First-principles data

Crystal, Case, Functional, Remark, Result
"Hf₀.₅Zr₀.₅O₂ in the polar orthorhombic Pca2_1 structure with Al replacing 6.25% and Ge replacing 3.12% of the cations, charge-balanced by vacancies on 1.56% of the O sites", "stress-free, one quasi-random Zr15Hf14Al2GeO63 cell, uniform polarization reversal with the polar and spacer layers swapping roles", GGA-PBEsol, not checked against measurements, "ferroelectric switching energy barrier 30.6 meV per formula unit; energy of the switched state relative to the initial state, with the dopant sites unchanged 19.8 meV per formula unit; c-axis spontaneous polarization, half the polarization change on switching 38.5 μC/cm2"
"Hf₀.₅Zr₀.₅O₂ in the polar orthorhombic Pca2_1 structure with Gd replacing 6.25% and Ce replacing 3.12% of the cations, charge-balanced by vacancies on 1.56% of the O sites", "stress-free, one quasi-random Zr15Hf14Gd2CeO63 cell, uniform polarization reversal with the polar and spacer layers swapping roles", DFT-LDA, not checked against measurements, "ferroelectric switching energy barrier 39.7 meV per formula unit; energy of the switched state relative to the initial state, with the dopant sites unchanged 24.5 meV per formula unit; c-axis spontaneous polarization, half the polarization change on switching 48.0 μC/cm2"
"wurtzite AlN with Y on 16.7% of the cation sites, with the dopants filling adjacent basal planes in turn", "stress-free, Al40Y8N48 cell, lowest unconstrained path found for polarization reversal in 48 formula units", GGA-PBEsol, not checked against measurements, ferroelectric switching energy barrier 52.2 meV per formula unit
wurtzite GaN with 16.7% Yb on the cation sublattice, "stress-free, one quasi-random Ga40Yb8N48 cell, uniform polarization reversal through the layered hexagonal structure", HSE06 on r2SCAN+rVV10 geometries, not checked against measurements, ferroelectric switching energy barrier 358.6 meV per formula unit
"calcium-doped HfO₂ in the polar Pca2_1 phase, Ca on 3.12% of cation sites with compensating V_O on 1.56% of O sites", "(111) film at -3% biaxial strain, one quasi-random Hf31CaO63 cell, uniform polarization reversal with oxygen crossing the cation planes, through Pbcm", r2SCAN meta-GGA, not checked against measurements, "ferroelectric switching energy barrier 150.5 meV per formula unit; energy of the switched state relative to the initial state, with the dopant sites unchanged 1.0 meV per formula unit; c-axis spontaneous polarization, half the polarization change on switching 66.1 μC/cm2"
wurtzite Al₀.₈₃Sc₀.₁₇N with 4.17% Lu on the cation sublattice, "stress-free, one quasi-random Al38Sc8Lu2N48 cell, uniform polarization reversal through the layered hexagonal structure", r2SCAN+rVV10, not checked against measurements, "ferroelectric switching energy barrier 151.6 meV per formula unit; energy of the switched state relative to the initial state, with the dopant sites unchanged 1.0 meV per formula unit; c-axis spontaneous polarization, half the polarization change on switching 120.9 μC/cm2"
wurtzite GaN with 16.7% La on the cation sublattice, "(0001) film at -2% biaxial strain, one quasi-random Ga40La8N48 cell, uniform polarization reversal through the layered hexagonal structure", r2SCAN meta-GGA, not checked against measurements, "ferroelectric switching energy barrier 446.9 meV per formula unit; energy of the switched state relative to the initial state, with the dopant sites unchanged 11.3 meV per formula unit; c-axis spontaneous polarization, half the polarization change on switching 128.0 μC/cm2"
wurtzite GaN with 8.33% La on the cation sublattice, "(0001) film at 0% biaxial strain, one quasi-random Ga44La4N48 cell, uniform polarization reversal through the layered hexagonal structure", r2SCAN meta-GGA, not checked against measurements, "ferroelectric switching energy barrier 492.7 meV per formula unit; energy of the switched state relative to the initial state, with the dopant sites unchanged 1.2 meV per formula unit; c-axis spontaneous polarization, half the polarization change on switching 125.8 μC/cm2"
Pca2₁ HfO₂ with 3.12% Nb on cation sites and 1.56% N on anion sites, "stress-free, one quasi-random Hf31NbO63N cell, uniform polarization reversal with oxygen crossing the cation planes, through Pbcm", DFT-LDA, not checked against measurements, "ferroelectric switching energy barrier 156.6 meV per formula unit; energy of the switched state relative to the initial state, with the dopant sites unchanged 2.7 meV per formula unit; c-axis spontaneous polarization, half the polarization change on switching 67.1 μC/cm2"
wurtzite GaN with 8.33% Sc on the cation sublattice, "(0001) film at +3% biaxial strain, one quasi-random Ga44Sc4N48 cell, lowest unconstrained path found for polarization reversal in 48 formula units", DFT-LDA, not checked against measurements, ferroelectric switching energy barrier 94.6 meV per formula unit
wurtzite GaN with 25% Gd on the cation sublattice, "stress-free, one quasi-random Ga36Gd12N48 cell, uniform polarization reversal through the layered hexagonal structure", r2SCAN+rVV10, not checked against measurements, "ferroelectric switching energy barrier 335.8 meV per formula unit; energy of the switched state relative to the initial state, with the dopant sites unchanged 10.4 meV per formula unit"
"Ge-substituted Pca2₁ ZrO₂, 9.38% of cation sites", "stress-free, one quasi-random Zr29Ge3O64 cell, uniform polarization reversal with the polar and spacer layers swapping roles", r2SCAN+rVV10, not checked against measurements; the polar phase is strongly distorted; the path passes a structure below both polar states, ferroelectric switching energy barrier 3.7 meV per formula unit